[r²SCAN] orthorhombic MoGaCuO5 (Pbca): calculated density = 5.73 g/cm^3, decomposition energy ΔEd (compound minus competing phases) = 36 meV per atom, cohesion energy = 5.08 eV per atom
[r2SCAN+rVV10] hexagonal MnNb3P4 (P-6m2): calculated density = 6.10 g/cm^3, decomposition energy ΔEd (compound minus competing phases) = 11 meV per atom, cohesion energy = 5.73 eV per atom, Fermi-level density of states = 0.27 per eV per atom
[r2SCAN+rVV10] rhombohedral TeSeO6 (R-3): calculated density = 6.10 g/cm^3, decomposition energy ΔEd (compound minus competing phases) = 155 meV per atom, cohesion energy = 3.43 eV per atom
[r²SCAN] TaFeCoAl (F-43m): calculated density = 10.29 g/cm^3, decomposition energy ΔEd (compound minus competing phases) = 15 meV per atom, cohesion energy = 5.61 eV per atom, Fermi-level density of states = 0.26 per eV per atom
[r²SCAN] orthorhombic Ni8CrSi2 (Immm): calculated density = 7.93 g/cm^3, decomposition energy ΔEd (compound minus competing phases) = 62 meV per atom, cohesion energy = 4.81 eV per atom, Fermi-level density of states = 0.66 per eV per atom
[r²SCAN] InHf3N5 (C2/m): calculated density = 10.15 g/cm^3, decomposition energy ΔEd (compound minus competing phases) = 167 meV per atom, cohesion energy = 6.36 eV per atom
[r2SCAN+rVV10] orthorhombic SnZrMgO4 (Pnma): calculated density = 5.67 g/cm^3, cohesion energy = 6.02 eV per atom
[B3LYP] triclinic Ti7Ca8SiO24 (P-1): calculated density = 4.00 g/cm^3, decomposition energy ΔEd (compound minus competing phases) = 50 meV per atom